defect complex of an oxygen vacancy and an added hydrogen atom near the a-SiO2/a-InGaZnO4 heterointerface, z = 0.7 Å into amorphous InGaZnO4, with z = 0 at interface 2 by DFT (r2SCAN) (remark: one site in one model; a lower structure may be missing; the passivant doesn't stay bonded at the defect; binding against interstitial H probably comes from the glass's unlike sites, not an attraction; includes a wider rearrangement of the stack; its depth differs with its charge; not checked against measurements) => binding energy (positive if bound) relative to interstitial H 4.1 Å into the amorphous SiO2, Fermi level at mid-gap of amorphous InGaZnO4 0.83 eV